DFT results

compound & symmetry & case & functional & remark & result & measured \\
\hline
LaPt4Zn & Cmmm & - & LDA & - & volume per atom 18 Å3/atom & - \\
tetragonal cesium magnesium hydride (Cs2MgH4) & I4/mmm & -1.6% uniaxial strain along [100] & HSE06 & - & computed min. direct gap 4.252 eV; strain energy 0.514 meV per atom; uniaxial stress (+ tensile, − compressive) -0.524 GPa & - \\
tetragonal Zn-Sc-Pd compound Zn2ScPd3 & P4/mmm & - & BEEF-vdW & without LO-TO splitting & highest Γ-point phonon frequency 240 cm⁻¹ & - \\
Mg2Sb2S4BrCl & Cm & - & HSE06 & - & E_form -1.0 eV per atom & - \\
ScAuO2 & R-3m & - & LDA & - & E_form -2.5 eV per atom & - \\
hexagonal yttrium zinc germanide (Y2ZnGe3) & P-6m2 & - & PET-OMAD-S (machine-learned potential) & - & lowest q = 0 optical phonon frequency ν_opt (minus sign if imaginary) 57.57 cm⁻¹ & - \\
rhombohedral BFO & - & -1% biaxial strain in the (0001) plane & PBEsol0 & - & computed Eg 4.2 eV & - \\
orthorhombic Br5 Cl1 K1 V1 & Imm2 & - & LDA & - & mh* (harmonic average over directions) 1.043 m_0; highest phonon frequency at q = 0 for the cell used in the calculation 347.2 cm⁻¹ & - \\
orthorhombic SnTe (tin monotelluride) & Cmc21 & - & HSE06 & - & computed min. direct gap 1.077 eV & SnTe (NaCl type, Fm-3m): band gap = 0.18 eV (300 K) \\
rhombohedral Al2 As2 In3 P3 & R3m & at 3 GPa & MS0 & - & volume per atom 24 Å3/atom & - \\
cubic Cs3 H1 O4 Te1 & P-43m & - & MACE-MPA-0 (machine-learned potential) & without LO-TO splitting & highest Γ-point phonon frequency 711 cm⁻¹ & - \\
tetragonal Ru-Cu-Al compound RuCuAl & P4/nmm & - & PBEsol & - & DOS near EF (about ±0.2 eV) 0.751 states/eV per atom; arithmetic mean of the Voigt and Reuss shear moduli 99.97 GPa; isotropic Young's modulus in the Voigt–Reuss–Hill (VRH) scheme 256.0 GPa; C11 274.3 GPa; C12 154.8 GPa; C13 157.3 GPa & - \\